Computed values

the transition state of the gas-phase ligand exchange GeCl4 + SiH2Cl2 → GeHCl3 + SiHCl3, singlet path; ωB97X-D3(BJ); magnitude of ν_imag 162 cm⁻¹; d(Ge–Si) of the additional bond between the reactants 3.02 angstrom; Ge-Si MBO (additional reactant–reactant bond) 0.14; Hirshfeld charge of the first reactant fragment 0.05 e
gaseous AlF2(NH2), name: amidodifluoroaluminium; PBE0-D3(BJ)//ωB97X-D3(BJ) (remark: not checked against measurements); AIE 10.10 eV; adiabatic electron affinity (AEA) 0.41 eV; vertical detachment energy of the anion 1.39 eV
amorphous 2:1:1 indium-gallium-zinc oxide, O atom (neighbours Zn at 1.86 Å (which has 4 O), In at 2.09 Å (5 O), In at 2.11 Å (6 O); 3.68 Å from the defect) at interstitial H (charge -1; as H on metal; nearest metals In at 1.8 Å, Ga at 2.4 Å, In at 2.6 Å, In at 3.2 Å and Zn at 3.4 Å); r2SCAN meta-GGA (remark: such values missed their lab check; a learned potential made the glass; usually not the lowest form at this charge; includes a lasting rearrangement of the glass); ¹⁷O quadrupole coupling C_Q (eQV_zz/h) 4.72 MHz; asymmetry parameter of the nuclear quadrupole interaction 0.56
MoPt2 (Immm), r2SCAN structure, axes a < b < c; PBEsol + Boltzmann transport with a constant mean free path (remark: the same calculation in r2SCAN missed its lab check; the lattice has imaginary phonons at 295 K in one or more functionals; so anisotropic that a polycrystal's value can lie far from the mean); Hall carrier density at 295 K from the absolute value of the average Hall coefficient 5.41 ×10²² cm⁻³; μ_H/λ at 295 K (mean free path λ in nm) 1.38 cm²/Vs
cubic AlAu₂Ti (#225); RPBE + Boltzmann transport (remark: the same calculation in r2SCAN missed its lab check; the phonons aren't converged; the lattice has imaginary phonons at 295 K in one or more functionals; the mean free path is too short for Boltzmann transport to be reliable); phonon-limited electrical resistivity at 295 K 51.5 micro-ohm cm; phonon-limited electrical resistivity at 373 K 65.0 micro-ohm cm; phonon-limited electrical resistivity at 673 K 114 micro-ohm cm
oxidation of the Si–H bond in the silicon cluster model Si(SiH₃)₂(OH)–H by peracetic acid in water, 3 extra explicit H2O, [etchant] = 1 M, multistep oxidation pathway; ωB97M-V/SMD//B3LYP-D4 (remark: this method missed its lab check); E_el(product complex) − E_el(separated reactants) -489.1 kJ/mol
alpha-Al2O3 (R-3c), C on Al's site next to interstitial H, charge 0; r2SCAN meta-GGA (remark: such values missed their lab check); initial-state O 1s core-level shift (CLS) in binding energy vs. pristine bulk, mean over 3 atoms 1.7 Å from the defect centre 1.53 eV; initial-state O 1s core-level shift (CLS) in binding energy vs. pristine bulk, mean over 3 atoms 2.2 Å from the defect centre -1.14 eV; initial-state O 1s core-level shift (CLS) in binding energy vs. pristine bulk, mean over 3 atoms 3.4 Å from the defect centre 0.08 eV
bare NiSi(010), in the setting Pnma, whose b is the shortest axis, surface Si atom (bonded to 4 Ni and Si, and to F of the adsorbate; 0.1 Å above the adsorbate-free surface's top heavy atom; one of 3 alike) beside reacted ClF3 (split into Cl (on Si) and 3 × F (on Si)), coverage 0.89 per nm²; RPBE ΔSCF on r2SCAN+rVV10 geometries (remark: its lab check passed, but had no case like this; the thin slab distorts; the surface is metastable, as it has a lower form; other products may be lower); Si 2p3/2 core-level binding energy (CLBE, Fermi-level reference, aligned to one measured peak) 100.01 eV; XPS chemical shift of Si 2p3/2 from the substrate component 0.33 eV
amorphous In-Ga-Zn oxide (In:Ga:Zn = 2:1:2), O atom (bonded to 1 In, 1 Ga and 1 Zn; 3.20 Å from the defect) at an O vacancy (charge 0; the missing O was bonded to 2 In, 1 Ga and 1 Zn; nearest metals Zn at 1.5 Å, In at 1.9 Å, Ga at 2.5 Å, In at 2.6 Å and Zn at 3.1 Å); r2SCAN meta-GGA (remark: such values missed their lab check; a learned potential made the glass; the sign means little, as η is near 1); ¹⁷O quadrupole coupling C_Q (eQV_zz/h) 3.89 MHz; asymmetry parameter of the nuclear quadrupole interaction 0.99
cubic HPd₃Tl (#221), crystal structure from r2SCAN; HSE06 + Boltzmann transport with a constant mean free path (remark: not checked against measurements); Δρ_⊥/ρ_0 (orbital, averaged over three axes, Bλ = 100 T·nm) 1.2 %; Δρ_⊥/ρ_0 (orbital, averaged over three axes, Bλ = 1000 T·nm) 49 %; longitudinal orbital magnetoresistance Δρ/ρ at Bℓ = 100 T nm, averaged over three axes 0.17 %; longitudinal orbital magnetoresistance Δρ/ρ at Bℓ = 1000 T nm, averaged over three axes 4.1 %
molecular N₂ trapped interstitially in an amorphous In/Ga/Zn oxide, In:Ga:Zn = 5:1:6, charge 0, as an N2 molecule, with N bonded to Zn at 2.43 Å, and N bonded to no metal; r2SCAN meta-GGA (remark: a learned potential made the glass); N–N bond distance 1.096 angstrom; harmonic wavenumber of the highest localised defect vibration (host immobilised) 2364 cm⁻¹; mean Bader charge on those nitrogen atoms -0.04 e
reaction MoCpN(CO)2* → MoCp(CO)2* + N* on Mo(110); RPBE//rev-vdW-DF2 (remark: this method puts whole depositions too far uphill); ΔE_r (each adsorbed species calculated separately) 0.21 eV